Simulation summary

We ran r2SCAN on NNiOSc (space group P4/mmm) and found that its electron band mass is 1.10 m₀.